Computed values

| Crystal | Space group | System | lab value | Functional | Remark | Result |
|---|---|---|---|---|---|---|
| CsTa16C8P4S8 | P-6m2 | - | - | r2SCAN | - | ρ$_{calc}$ 8.95 g/cm^3; energy above the lowest-energy combination of other phases -17 meV per atom; cohesive energy of the solid 7.13 eV atom⁻¹; electronic density of states at the Fermi level N(E$_{F}$) 0.25 per eV per atom |
| Ti$_{2}$ClF$_{7}$ | C2/c | - | - | r2SCAN | - | E$_{form}$ -3.39 eV atom⁻¹ |
| Ag10AuTc(PO4)4 | I-4 | - | - | r2SCAN | - | average volume per atom 14.8 Å³/atom |
| TiZnGe | I4/mmm | - | - | r2SCAN | - | bulk modulus B 122 GPa |
| LaCuO$_{3}$ | Im$\bar{3}$ | - | - | r2SCAN | the crystal is unstable | energy cost of O$_{2}$ loss 1.35 eV per molecule |
| Ca$_{9}$CdO$_{10}$ | C2/m | - | - | r2SCAN | - | ρ$_{calc}$ 3.84 g/cm^3; energy above the lowest-energy combination of other phases 0 meV per atom; cohesive energy of the solid 5.44 eV atom⁻¹ |
| KEuCo$_{4}$P$_{4}$ | Cmmm | - | - | r2SCAN | - | bulk modulus B 70 GPa |
| Sc3Mn4Fe14In4Sn14 | Cmmm | - | - | r2SCAN | - | ρ$_{calc}$ 7.97 g/cm^3; energy above the lowest-energy combination of other phases 26 meV per atom; cohesive energy of the solid 3.83 eV atom⁻¹; electronic density of states at the Fermi level N(E$_{F}$) 0.41 per eV per atom |
| PbSeO$_{4}$ | C2/c | - | PbSeO4 (monoclinic, P21/c): density = 6.48 g/cm³ (X-ray diffraction) | r2SCAN+rVV10 | - | ρ$_{calc}$ 6.86 g/cm^3; energy above the lowest-energy combination of other phases -103 meV per atom; cohesive energy of the solid 3.95 eV atom⁻¹ |
| chalcopyrite ZnSiP$_{2}$ | I$\bar{4}$2d | - | smallest direct gap = 2.96 eV (chalcopyrite, 298 K, at Gamma) | HSE06 | - | calculated lowest direct bandgap 1.96 eV |
| TaC | P6$_{3}$/mmc | - | TaC (cubic, Fm-3m): density = 14.5 g/cm³ (293 K) | PBEsol | - | ρ$_{calc}$ 13.91 g/cm^3; energy above the lowest-energy combination of other phases 372 meV per atom; electronic density of states at the Fermi level N(E$_{F}$) 0.40 per eV per atom |
| TaW$_{2}$Pd | P4/nmm | - | - | r2SCAN | - | E$_{form}$ -0.20 eV atom⁻¹ |
| Ba2Ni | C2/m | - | - | r2SCAN+rVV10 | - | ρ$_{calc}$ 4.25 g/cm^3; energy above the lowest-energy combination of other phases 39 meV per atom; cohesive energy of the solid 3.08 eV atom⁻¹; electronic density of states at the Fermi level N(E$_{F}$) 0.80 per eV per atom |
| Sn$_{2}$Te$_{3}$ | R$\bar{3}$m | - | - | r2SCAN | - | E$_{form}$ -0.22 eV atom⁻¹ |
| BiMg16Sb7N24 | Pm | (101) surface | - | r2SCAN | may be polar | γ$_{surf}$ 1.60 J m⁻² |
| Ag14Sb12O37 | R3 | - | - | r2SCAN | - | E$_{form}$ -1.07 eV atom⁻¹ |